Simulation summary

Ag3 H4 Li1 Pd2 (010) (Amm2), 6.9 Å film by DFT-PBE => theoretical VBM–CBM gap 0.00 eV
Nb1 S2 Se4 Te2 W3, sheet by DFT (LDA) => work function φ 5.48 eV
Hg1 Mn1 O3 (Pm-3m) by DFT (r2SCAN) (remark: doubtful) => density of electronic states g(E) within roughly 0.4 eV on either side of the Fermi level 0.161 states/eV per atom, DOS spin polarization near E_F 21.20 %
Pb1 Se2 Sn1 (11-20) (R-3m), 6.4 Å film by DFT-PBE => work function φ 3.94 eV